(11-20)-oriented alpha-AlNaO<sub>2</sub> surface (R-3m, #166), d<sub>slab</sub> = 4.3 Å / GGA-PBEsol / specific surface energy 1.7 J/m2
(11-20)-oriented ordered Mg<sub>0.5</sub>Cd<sub>0.5</sub>S surface (P3m1, #156), d<sub>slab</sub> = 12.2 Å / GGA-PBEsol / specific surface energy 0.5 J/m2
L10 IrV (P4/mmm), (110) surface, 5.8 Å film / r²SCAN (remark: doubtful: it includes the strain energy of another functional's geometry) / specific surface energy 3.2 J/m2
PbSiC2 (P3m1), (11-20) surface, 3.4 Å film / GGA-PBE / specific surface energy 0.8 J/m2
(110)-oriented BaCl<sub>2</sub>F<sub>2</sub>Sr surface (Imma, #74), d<sub>slab</sub> = 6.5 Å / PET-MAD-S 1.6+D3(BJ) (machine-learned potential) / specific surface energy 0.6 J/m2
(110)-oriented BiKS<sub>2</sub> surface (P4/mmm, #123), d<sub>slab</sub> = 14.8 Å / SevenNet-0 (machine-learned potential) / specific surface energy -0.1 J/m2
(100)-oriented Al<sub>5</sub>Ni<sub>2</sub> surface (C2/m, #12), d<sub>slab</sub> = 4.4 Å / r²SCAN (remark: doubtful: it includes the strain energy of another functional's geometry) / specific surface energy 1.3 J/m2
(0001)-oriented α-quartz O<sub>2</sub>Si surface, d<sub>slab</sub> = 9.2 Å / SevenNet-0+D3(BJ) (machine-learned potential) / specific surface energy 2.4 J/m2 [experiment: O2Si (quartz, P3121): mean surface energy 0.78 J/m² (powder)]